DFT results

Q: What does PBEsol ΔSCF on r²SCAN+rVV10 geometries give for an O atom (in C5H7O2, which has no bond to the surface; bonded to C; accepting 3 H bonds from N; one of 2 alike) of reacted acetylacetone (enol) (split into C5H7O2 (with no bond to the surface) and H (on N)) on β-Si₃N₄ (10-10) facet functionalized with NH₂ at 4.5/nm² and NH at 4.5/nm² (coverage = 0.76/nm2) (remark: its lab check passed, but had no case like this; other products may be lower)?
A: The core-level O 1s binding energy (from the vacuum level of the adsorbate-free surface, calibrated to one measured line) is 534.98 eV.

Q: What does transition-state theory on r²SCAN+rVV10 give for the reaction O-Ti(OEt)3* + H2O → O-Ti(OH)(OEt)2* + EtOH (co-reactant's ligand exchange; following O-H* + Ti(OEt)4 → O-Ti(OEt)3* + EtOH; the grafted Ti is bonded to one O and one OH of the surface) on OH-terminated anatase TiO₂(001) with 4.7 terminal OH groups per nm² (1.28 nm² slab cell) (remark: this method missed its lab check on barriers; the products lie above the transition state)?
A: The log10 of the rate of crossing the barrier in s⁻¹ (from the gas at 1 Torr, per free site, 100 °C) is 1.0, the log10 of the rate of crossing the barrier in s⁻¹ (from the gas at 1 Torr, per free site, 200 °C) is 1.1, the log10 of the rate of crossing the barrier in s⁻¹ (from the gas at 1 Torr, per free site, 300 °C) is 1.2, the log10 of the rate of crossing the barrier in s⁻¹ (from the gas at 1 Torr, per free site, 400 °C) is 1.3, the log10 of the rate constant of crossing the barrier in s⁻¹ (from the adsorbed state, 100 °C) is 4.8 and the log10 of the rate constant of crossing the barrier in s⁻¹ (from the adsorbed state, 200 °C) is 6.6.

Task: estimate the rev-vdW-DF2 result for Al(CH₃)₂Cl_ad → Al(CH₃)Cl_ad + CH₃_ad on Cl-precovered Al₃Ta(110) (Al-term., 8.6 Cl_ad/nm²) (simulation cell of 1.4 nm² in the surface plane) (remark: this method missed its lab check on clean surfaces' barriers; the surface itself rearranges; an adsorbed state may be short-lived; the layer has a lower arrangement that the search missed; may include a further rebuilding of the surface; no saddle, and the path may rise further; the reactant is unbound in this method, so this means little).
Answer: energy of the proposed path's top above the adsorbed reactant 0.07 eV

Task: estimate the r²SCAN+rVV10 result for a ferroelectric Pca2_1 Hf₀.₅Zr₀.₅O₂(001) film sandwiched between Ta-terminated TaN(111) electrodes under short-circuit conditions (8 cation planes thick, ordered alloy, rock-salt TaN strained to fit the film, abrupt single-domain model, polarization counted from cubic fluorite, with 1/2 O removed and 1/2 F added for each outermost cation at its top interface, polarized away from the top interface) (remark: not checked against measurements; an electrode reconstructed in the reference capacitor; includes any change in the interface's reconstruction).
Answer: energy change from the stoichiometric interface (relative to O2 and F2 at 0 K, uncorrected) 0.82 eV per O replaced

Q: What does HSE06 on r²SCAN geometries give for InN (P63mc) with Si on 2.78% of the In sites (8.9×10²⁰ cm⁻³) (periodic array of neutral dopants, at the undoped r2SCAN lattice, no spin-orbit coupling) (remark: not checked against measurements)?
A: The number of free electrons per dopant is 1 and the calculated band gap of the undoped host is 0.660 eV.

Q: What does r2SCAN meta-GGA give for an H atom (of a hydroxyl; nearest O at 0.993 and 1.68 Å; its O has Zn at 2.06 Å (which has 4 O), In at 2.17 Å (6 O), In at 2.36 Å (4 O)) at interstitial H (charge -1; as a hydroxyl; nearest metals In at 2.6 Å, Zn at 2.6 Å, Zn at 2.6 Å, In at 2.7 Å and In at 2.8 Å) in non-crystalline In–Ga–Zn oxide with [In]:[Ga]:[Zn] = 2:1:2 (remark: such values missed their lab check, which had only other elements; a learned potential made the glass; it may ionize in a larger cell; metals trap two of the electrons, and in HSE06 such forms are almost never as stable as charge +1)?
A: The quadrupole coupling C_Q of ²H is 0.209 MHz and the field-gradient asymmetry η is 0.02.

Q: What does r²SCAN ΔSCF on r²SCAN+rVV10 geometries give for a surface O atom (bonded to H and 2 Al, and to W of the adsorbate; donating 2 H bonds to O; 0.1 Å below the adsorbate-free surface's top heavy atom; one of 2 alike) beside the adsorbed product of the step O-WCl4* + H2O → O-WCl3(OH)* + HCl (earlier: WCl5 binds at O-H and loses Cl as HCl) on hydroxylated α-Al2O3(0001), with 15.3 bridging OH per nm² (coverage 0.73 per nm²) (remark: its lab check passed, but had no case like this; the product may have lower forms)?
A: The core-level O 1s binding energy (from the vacuum level of the adsorbate-free surface, calibrated to one measured line) is 535.91 eV, the core-level O 1s binding-energy shift (relative to the substrate's own line) is 1.67 eV, the initial-state part of the O 1s shift (relative to the substrate's own line) is 1.48 eV and the final-state (screening) part of the O 1s shift (relative to the substrate's own line) is 0.19 eV.

Task: estimate the TASK result for In_Si near the a-SiO₂/a-InGaZnO₄ interface (model 2) (0.3 Å from interface 1 in a-SiO₂, coordinated by 4 O) (remark: one site in one model; one charge is only metastable; includes a wider rearrangement of the stack; involves a charge at which the stack's own anions bond to each other; not converged with the cell's size; the same calculation in HSE06 missed its lab check).
Answer: transition level above valence band of amorphous InGaZnO4 (+1/0) -0.93 eV

Task: estimate the HSE06+rVV10 on r²SCAN+rVV10 geometries result for a single Ca adatom on suspended single-layer 1H-MoS₂ in which one vertical S pair is replaced by O (remark: the same calculation in r2SCAN+rVV10 missed its lab check; may not be converged).
Answer: binding energy (at its deepest site, against the free atom, positive if bound) 2.41 eV, energy relative to the free atom (at the transition state for passing through) 2.94 eV, energy relative to an adatom on the pristine sheet (at its deepest site) -0.87 eV and energy relative to an adatom on the pristine sheet (at the transition state for passing through) 4.48 eV

Q: What does PBE0-D3(BJ)/SMD//B3LYP-D4 with no outer waters give for the reaction of [Ga(C₆H₅N₃)(H₂O)₅]³⁺ with C₆H₅N₃ in water to yield [Ga(C₆H₅N₃)₂(H₂O)₄]³⁺ and H₂O (ligand, in any protonation state: benzotriazole) (remark: the same calculation in ωB97M-V/SMD missed its lab check; the method's mean absolute error on like measurements is 10.0 log units)?
A: The log10 of the binding constant at 25 °C is 1.8.

Q: What does r²SCAN+rVV10//rev-vdW-DF2 give for the reaction N2H4* → NH2NH* + H* on Ru(0001) precovered with 1.9 (MeCp) per nm² (1.59 nm² cell) (remark: the same calculation in rev-vdW-DF2 missed its lab check on clean surfaces' barriers)?
A: The activation barrier from the adsorbed reactant is 0.67 eV and the reverse activation barrier from the separately adsorbed products is 1.79 eV.

Q: What does ωB97X-D3(BJ) give for the transition state for the gas-phase protolysis reaction W(CH₃)₆ + CH₃OH → W(CH₃O)(CH₃)₅ + CH₄ (on the singlet potential energy surface)?
A: The magnitude of the imaginary frequency is 1279 cm-1, the W-H distance (additional bond between the two reactants) is 2.04 Å, the W-H Mayer bond order (additional bond between the two reactants) is 0.13 and the total Hirshfeld charge on the first reactant's atoms is 0.01 e.